{"compound": "α-cristobalite SiO2(101) slab with single (Q3) silanols at a coverage of 4.9 nm⁻²", "system": "Cl atom (in Cl3H2HfO3Si; bonded to Hf; one of 3 alike) of the adsorbed product of the step Si-O-H* + HfCl4 → Si-O-HfCl3* + HCl (earlier: SiCl4 binds at O-H and loses Cl as HCl, then H2O replaces the grafted group's Cl with OH, releasing HCl (three times)), coverage = 0.61/nm2", "method": "PBEsol ΔSCF on r2SCAN+rVV10 geometries", "remark": "its lab check passed, but had no case like this; the product may have lower forms", "core-level Cl 2p3/2 binding energy (from the vacuum level of the adsorbate-free surface, calibrated to one measured line) [eV]": 204.55}
{"compound": "Si(100)-(2×1), with one OH and one H on each dimer, and every OH on the same side of the row", "system": "Cl atom (bonded to Ta; one of 5 alike) of intact adsorbed TaCl5, coverage 0.85 per nm²", "method": "r2SCAN ΔSCF on r2SCAN+rVV10 geometries", "remark": "its lab check passed, but had no case like this", "core-level Cl 2p3/2 binding energy (from the vacuum level of the adsorbate-free surface, calibrated to one measured line) [eV]": 203.44}
{"compound": "clean Mo(110) surface", "system": "Cl atom (bonded to 3 Mo of the surface; one of 2 alike) of reacted AlCl3 (split into AlCl (on Mo) and 2 × Cl (on Mo)), coverage = 0.89/nm2", "method": "RPBE ΔSCF on r2SCAN+rVV10 geometries", "remark": "its lab check passed, but had no case like this; other products may be lower", "core-level Cl 2p3/2 binding energy (from the Fermi level, calibrated to one measured line) [eV]": 199.46}
{"compound": "hydroxylated α-Al2O3(0001) surface with 15.3 bridging OH groups per nm²", "system": "Cl atom (bonded to Si; accepting an H bond from O; one of 2 alike) of intact adsorbed SiCl2, coverage = 0.73/nm2", "method": "PBEsol ΔSCF on r2SCAN+rVV10 geometries", "remark": "its lab check passed, but had no case like this", "core-level Cl 2p3/2 binding energy (from the vacuum level of the adsorbate-free surface, calibrated to one measured line) [eV]": 203.23}